Simulation summary

Q: What does rev-vdW-DF2 give for a layer of adsorbed CH₃C on silicon-terminated TiSi₂ (111) with the C54 structure (Strukturbericht) (simulation cell of 1.36 nm² in the surface plane) (remark: not checked against measurements; the surface itself rearranges; at best metastable in rev-vdW-DF2)?
A: The mean formation energy per adsorbate (10.3 per nm², against CH4(g) and H2(g)) is 2.34 eV.

Task: estimate the RPBE//rev-vdW-DF2 result for an atomic F adlayer on N-terminated ε-TaN(101̄1) (simulation cell of 1.12 nm² in the surface plane) (remark: not checked against measurements; the surface itself rearranges; at best metastable in rev-vdW-DF2; lies above a mixture of thinner and denser layers in rev-vdW-DF2).
Answer: mean formation energy per adsorbate (16.1 per nm², against F2(g)) -3.51 eV

Task: estimate the RPBE//rev-vdW-DF2 result for adsorbed SiCl on the (111) surface of copper (simulation cell of 0.9 nm² in the surface plane) (remark: at best metastable in rev-vdW-DF2).
Answer: mean formation energy per adsorbate (7.8 per nm², against SiH4(g), HCl(g) and H2(g)) -0.59 eV and mean formation energy per adsorbate (8.9 per nm², against SiH4(g), HCl(g) and H2(g)) -0.47 eV

Task: estimate the rev-vdW-DF2 result for atomic carbon on Ni-terminated delta-Ni₂Si(100) (axes b < a < c) (simulation cell of 1.05 nm² in the surface plane) (remark: not checked against measurements).
Answer: mean formation energy per adsorbate (1.0 per nm², against CH4(g) and H2(g)) 2.48 eV

Q: What does optB88-vdW//rev-vdW-DF2 give for an adlayer of atomic F on Al-terminated Al3Ta(110) (1.4 nm² cell) (remark: not checked against measurements; the surface itself rearranges; at best metastable in rev-vdW-DF2; lies above a mixture of thinner and denser layers in rev-vdW-DF2; may be far too high, as forms that rebuild the surface were set aside)?
A: The mean formation energy per adsorbate (17.2 per nm², against F2(g)) is -4.39 eV.

Q: What does optB88-vdW//rev-vdW-DF2 give for adsorbed OH on the (111) surface of rhodium (simulation cell of 1.01 nm² in the surface plane) (remark: lies above a mixture of thinner and denser layers in rev-vdW-DF2)?
A: The mean formation energy per adsorbate (6.0 per nm², against H2O(g) and H2(g)) is -0.08 eV, the mean formation energy per adsorbate (9.9 per nm², against H2O(g) and H2(g)) is -0.04 eV and the mean formation energy per adsorbate (14.9 per nm², against H2O(g) and H2(g)) is 0.28 eV.

Q: What does optB88-vdW//rev-vdW-DF2 give for atomic hydrogen adsorbed as a layer on Al-terminated θ-CuAl₂(001) (simulation cell of 1.46 nm² in the surface plane) (remark: not checked against measurements)?
A: The mean formation energy per adsorbate (21.9 per nm², against H2(g)) is -0.11 eV.

Q: What does optB88-vdW//rev-vdW-DF2 give for an adlayer of (CH3)3CN on Si-terminated TaSi2(10-12) (2.04 nm² cell) (remark: not checked against measurements; the surface itself rearranges; a forced packing, past saturation)?
A: The mean formation energy per adsorbate (4.4 per nm², against CH4(g), NH3(g) and H2(g)) is 2.50 eV.

Q: What does optB88-vdW//rev-vdW-DF2 give for adsorbed BH on the (110) surface of molybdenum (simulation cell of 1.12 nm² in the surface plane)?
A: The mean formation energy per adsorbate (22.3 per nm², against BH3(g) and H2(g)) is -1.34 eV.

Q: What does optB88-vdW//rev-vdW-DF2 give for a homoepitaxial Ir adatom layer on Ir(111) (simulation cell of 1.03 nm² in the surface plane) (remark: not checked against measurements; lies above a mixture of thinner and denser layers in rev-vdW-DF2)?
A: The mean formation energy per adsorbate (3.9 per nm², against Ir(s)) is 1.03 eV, the mean formation energy per adsorbate (5.8 per nm², against Ir(s)) is 0.86 eV, the mean formation energy per adsorbate (7.8 per nm², against Ir(s)) is 0.63 eV, the mean formation energy per adsorbate (9.7 per nm², against Ir(s)) is 0.49 eV, the mean formation energy per adsorbate (11.6 per nm², against Ir(s)) is 0.32 eV and the mean formation energy per adsorbate (13.6 per nm², against Ir(s)) is 0.17 eV.

Q: What does RPBE//rev-vdW-DF2 give for EtCp-covered IrAl(110) with Al/Ir termination (simulation cell of 1.02 nm² in the surface plane) (remark: not checked against measurements; a forced packing, past saturation)?
A: The mean formation energy per adsorbate (4.9 per nm², against CH4(g) and H2(g)) is 9.43 eV.

Task: estimate the RPBE//rev-vdW-DF2 result for atomic Al on the Al-terminated Al₃Ti(110) surface (simulation cell of 1.4 nm² in the surface plane) (remark: not checked against measurements; lies above a mixture of thinner and denser layers in rev-vdW-DF2).
Answer: mean formation energy per adsorbate (8.6 per nm², against Al(s)) 0.02 eV, mean formation energy per adsorbate (10.7 per nm², against Al(s)) 0.01 eV, mean formation energy per adsorbate (12.9 per nm², against Al(s)) 0.04 eV and mean formation energy per adsorbate (15.0 per nm², against Al(s)) 0.02 eV

Task: estimate the rev-vdW-DF2 result for an adlayer of NH on Si-terminated Mo3Si(110) (1.35 nm² cell) (remark: not checked against measurements).
Answer: mean formation energy per adsorbate (0.7 per nm², against NH3(g) and H2(g)) -0.38 eV, mean formation energy per adsorbate (3.0 per nm², against NH3(g) and H2(g)) -0.44 eV, mean formation energy per adsorbate (5.9 per nm², against NH3(g) and H2(g)) -0.45 eV and mean formation energy per adsorbate (8.9 per nm², against NH3(g) and H2(g)) -0.36 eV

Task: estimate the optB88-vdW//rev-vdW-DF2 result for the SiF adlayer on the Si-terminated HfSi(210) surface (b < c < a) (simulation cell of 1.07 nm² in the surface plane) (remark: not checked against measurements; lies above a mixture of thinner and denser layers in rev-vdW-DF2).
Answer: mean formation energy per adsorbate (1.9 per nm², against HF(g), SiH4(g) and H2(g)) -1.44 eV and mean formation energy per adsorbate (5.6 per nm², against HF(g), SiH4(g) and H2(g)) -1.40 eV

Q: What does RPBE//rev-vdW-DF2 give for RuAl(100)-Al surface carrying an atomic Cl adlayer (simulation cell of 1.07 nm² in the surface plane) (remark: not checked against measurements; at best metastable in rev-vdW-DF2; a forced packing, past saturation; lies above a mixture of thinner and denser layers in rev-vdW-DF2)?
A: The mean formation energy per adsorbate (13.0 per nm², against Cl2(g)) is -1.02 eV.

Task: estimate the rev-vdW-DF2 result for an adlayer of SiCl on W(110) (1.14 nm² cell).
Answer: mean formation energy per adsorbate (0.9 per nm², against SiH4(g), HCl(g) and H2(g)) -2.58 eV, mean formation energy per adsorbate (3.5 per nm², against SiH4(g), HCl(g) and H2(g)) -2.66 eV, mean formation energy per adsorbate (5.3 per nm², against SiH4(g), HCl(g) and H2(g)) -2.60 eV, mean formation energy per adsorbate (7.0 per nm², against SiH4(g), HCl(g) and H2(g)) -2.56 eV, mean formation energy per adsorbate (8.8 per nm², against SiH4(g), HCl(g) and H2(g)) -2.38 eV and mean formation energy per adsorbate (10.5 per nm², against SiH4(g), HCl(g) and H2(g)) -2.23 eV